Calculated properties

* Al4NiLa2Ge2 (I4/mmm): PET-OMat-S (machine-learned potential) volume per atom 20 Å^3/atom
* ordered CaSe0.8Te0.2 (I4/m): DFT (PBEsol) calculated minimum direct energy gap 2.243 eV
* AuAgIn (I4mm): MVS calculated band gap 0.0 eV
* Hf2S2SeTe (P1), neutral missing Se atom (VSe) (site 2 of 2), calculated in a cell of 24 atoms: r²SCAN+D3(BJ) mean outward relaxation of the nearest neighbours around the defect 0.041 Å, maximum host-atom displacement 0.079 Å